Computed values

## Tb₅Au₂Sb (I4/mcm, no. 140)
r2SCAN results
ε2 at 3 eV excluding the intraband (Drude) term: 7.6
ε2 at 5 eV excluding the intraband (Drude) term: 7.5

## Mg2Rh3Sn (P-3m1)
r2SCAN results
mean Bader charge on magnesium atoms: 1.60 e
mean Bader charge on rhodium atoms: -1.25 e
mean Bader charge on tin atoms: 0.55 e

## La3Co2Ga3 (C2/m)
r2SCAN results
spectral width of the indefinite-permittivity range: 0.00 eV
mean imaginary dielectric constant ε₂ due to interband transitions at wavelengths of 800 to 2500 nm: 39

## K₄NaNp₃O₁₂ (I4/mmm, no. 139)
r2SCAN+U results
maximum local spin magnetic moment μ_spin within a sphere: 0.91 μB
mean spin-splitting energy over the uppermost 1 eV of the occupied bands: 0.025 eV
mean spin splitting ⟨ΔEs⟩ of the empty bands (lowest 1 eV): 0.014 eV
energy by which the best altermagnetic configuration is favored over the best non-altermagnetic one: 0.1 meV per magnetic atom

## CuGaSeS (I212121)
r2SCAN results
m*h,∥c: 0.64 m₀
hole effective mass along [100]: 0.85 m₀
hole effective mass along the b axis: 0.96 m₀

## NaYbCl4 (P2/c)
r2SCAN+rVV10 results
shortest Yb–Cl distance: 2.52 Å
shortest Na–Cl distance: 2.72 Å

## AuInSe2 (P-421m)
r2SCAN+rVV10 results
calculated smallest direct band-gap energy Eg,dir: 2.09 eV
calculated SOC-corrected band gap: 1.77 eV

## YTi₂Si₂ (I4/mmm, no. 139)
r2SCAN results
DOS at the Fermi level: 0.32 per eV per atom

## CeAcBeN₃ (P2₁/m, no. 11)
r2SCAN results
volume: 15.3 A^3/atom

## Ac6CdSi2S14 (P3)
r2SCAN+rVV10 results
energy above the convex hull: 0.0 meV atom⁻¹
E_coh per atom: 5.37 eV per atom
ρ: 5.66 g/cm3
spin-orbit-corrected formation energy per atom: -2.019 eV per atom

## RbPuGe₂Cl₈ (P-1, no. 2)
r2SCAN+U results
ΔEf: -1.60 eV per atom

## NbRhZn (Imm2, no. 44)
r2SCAN results
plasma frequency ωp: 5.07 eV
√⟨v_F²⟩: 5.37 ×10⁵ m/s
ρ·λ: 10.7 ×10⁻¹⁶ Ω m²
plasma frequency along the direction where it is lowest: 3.57 eV
largest principal value of ωp: 5.93 eV
best-axis ρλ: 7.77 ×10⁻¹⁶ Ω m²

## Mn2Fe3Al4 (P-3m1)
r2SCAN results
fractional change in magnetic moment per fractional change in volume: 1.07
bulk modulus under hydrostatic loading: 110 GPa

## ordered MgI₀.₅Br₁.₅ (P-3m1, no. 164)
r2SCAN+rVV10 results
me* (∥ ab): 0.28 m₀
me* along c: 0.34 m₀

## Ra2B2O5 (P-1)
r2SCAN shifted to the HSE06 gap results
RI at 589 nm (vibration direction 32° from a): 1.68
refractive index (589 nm, 20° from c): 1.73
refractive index at 589 nm in a direction 24° from the b axis: 1.74

## SrCaPdAl (R3m)
r2SCAN+rVV10 results
electric field gradient Vzz at Al: 2.80 ×10²¹ V/m²
Al quadrupolar asymmetry parameter ηQ: 0.00
absolute value of eQV_zz/h at the aluminum nucleus: 9.93 MHz
maximum aluminum nuclear quadrupole resonance (NQR) frequency: 2.98 MHz